Computed values

r2SCAN+rVV10 predicts that the (11-20) surface of Fe2CoNi in R3m (4.9 Å film) (remark: doubtful: the cells may differ in a second way, such as a distortion that only some of them made, so their differences needn't come from the stated change) has a density of states within about 0.2 eV of the Fermi energy of 0.670 states/eV per atom and a near-E$_{F}$ spin polarization of -51.62 %.
LDA (VWN) gives the (10-10) surface plane of hexagonal TiPo in P6$_{3}$/mmc (12.9 Å film) a density of states within about 0.2 eV of the Fermi energy of 1.145 states/eV per atom.